First-principles data

## amorphous Ga-Zn oxide (Ga:Zn = 1:5), nearest metal to an H on metal at an O vacancy holding one H (charge -1; with two electrons trapped on metals)
HSE06 on r2SCAN geometries results
remark: such values missed their lab check; a learned potential made the glass; some sites may ionize in a larger cell; most sites are probably less stable than at charge +1
size of the quadrupole coupling C_Q of ⁷¹Ga (mean over 4 sites where that is Ga): 15.6 MHz
size of the quadrupole coupling C_Q of ⁷¹Ga (lowest of 4 sites where that is Ga): 9.4 MHz
size of the quadrupole coupling C_Q of ⁷¹Ga (highest of 4 sites where that is Ga): 22.8 MHz
scatter (1σ) of the size of the quadrupole coupling C_Q of ⁷¹Ga (over 4 sites where that is Ga): 7.1 MHz

## a-InGaZnO₄ obtained at a quenching rate of 3 K ps⁻¹, metal atom (of those within 4 Å) whose 1s level changes most at an O vacancy (charge +2)
LAK on r2SCAN geometries results
remark: such values missed their lab check; a learned potential made the glass; some sites aren't minima in HSE06; most sites include a lasting rearrangement of the glass
size of the quadrupole coupling C_Q of ⁷¹Ga (mean over 11 sites where that is Ga): 39.2 MHz
size of the quadrupole coupling C_Q of ⁷¹Ga (lowest of 11 sites where that is Ga): 10.5 MHz
size of the quadrupole coupling C_Q of ⁷¹Ga (highest of 11 sites where that is Ga): 65.8 MHz
scatter (1σ) of the size of the quadrupole coupling C_Q of ⁷¹Ga (over 11 sites where that is Ga): 20.1 MHz
size of the quadrupole coupling C_Q of ⁷¹Ga (mean over the 4 sites where it's bonded to 3 O): 62.9 MHz
size of the quadrupole coupling C_Q of ⁷¹Ga (mean over the 5 sites where it's bonded to 4 O): 24.7 MHz